DFT results

Mo₂TiGe₆ (space group C222) was studied in HSE, where its electronic density of states near the Fermi level (within about 0.4 eV) equals 0.246 states/eV per atom. A neutral V-on-Nb antisite (site 2 of 2) in VNbO4 (space group Cm) (36-atom cell, from the pure elements) was studied in GGA-PBEsol, where its formation energy E_f equals 0.6 eV. CrMoW (space group P4/nmm) was studied in HSE12s+SOC, where its theoretical E_g equals 0.0 eV. Zn₃S₂Te (space group P6₃mc) was studied in HSE03+SOC, where its theoretical E_g equals 0.7 eV.